Calculated properties

PtAg, (110) film, about 8 Å thick ({100} on the underlying cubic axes), with Au for the outermost Ag by HSE06 -> calculated bandgap 0.00 eV
HfZrCSi (P4/mmm) by HSE06 -> calculated bandgap 0.00 eV
ordered BeZnTe1.5S0.5 (No. 8) by DSH -> calculated bandgap 2.19 eV
AgAuCu2In8 (I4/mmm) by mBEEF -> calculated bandgap 0.00 eV